{"formula": "BaTh2Si6(10-13)", "sg": "P6/mmm, hexagonal", "xc": "r2SCAN+rVV10", "work function [eV]": 3.69}
{"formula": "Pt on H-passivated 1-atomic-layer ZnS on GaP(110)", "xc": "LDA", "n-type SBH [eV]": 2.00, "log10 of the density of states at midgap [per eV and cm²]": 13.76, "work of separation W_sep [J m-2]": 2.02, "slope parameter S": 0.21}
{"formula": "La3Bi", "sg": "Pm-3m, cubic", "xc": "PBE", "computed band gap E_g [eV]": 0.00}
{"formula": "defect in silicon comprising 1 added B, 1 added Sb and 4 missing Si (geometry 692322)", "xc": "PBEsol", "energy relative to the starting structure [eV]": -1.26}